Simulation summary

According to LAK + Landauer transport, Si at the Σ13 (510)[001] symmetric tilt grain boundary in bcc W (interstitial, 1.3 solute atoms per nm²) (remark: the same calculation in r2SCAN missed its lab check on pure metals' clean boundaries; may not be converged) has a change in specific resistance relative to the clean grain boundary of 0.013 fΩ m², a Sharvin-corrected specific resistance of 0.870 fΩ m², a mean electron reflection probability of 40.3 % and an area-normalised Landauer conductance, G/A of 0.4634 ×10¹⁵ S/m².